Computed values

Ba$_{12}$CsO$_{12}$ (Fmmm) | r²SCAN+rVV10 | magnetic moment per atom: 0.00 Bohr magnetons per atom
Ta3W2Au4 (I4/mmm), (001) surface | r2SCAN | E$_{surf}$: 1.18 J m-2
W$_{3}$TeO$_{12}$ (P1) | r2SCAN | shear modulus of elasticity: 77 GPa | Young's modulus E: 165 GPa
LiCrHfS4 (Imma) | r2SCAN | formation energy from the elements: -1.51 eV per atom
CuTa15Si6N24 (P-62m) | r2SCAN | shear modulus of elasticity: 102 GPa | Young's modulus E: 266 GPa
Ga$_{4}$Au$_{3}$Cs (P4/mmm) | r²SCAN+rVV10 | average volume per atom: 23.6 Å^3/atom
Ac2AsN (P21/m) | r2SCAN | average volume per atom: 28.0 Å^3/atom
BiMg$_{3}$N (Pm$\bar{3}$m) | r2SCAN | formation energy from the elements: -0.64 eV per atom